Computed values

We ran TASK on amorphous InGaZnO4 (cooled at 270 K/ps) (remark: a learned potential made the glass; not checked against measurements) and found that its electron effective mass (mean) is 0.300 m₀.